Calculated properties

Y$_{3}$La$_{4}$S$_{8}$ in C2/m, #12 by r2SCAN+rVV10 -> volume 25 Å3/atom
Y6MnSn2 in P-62m by r2SCAN -> volume 29 Å3/atom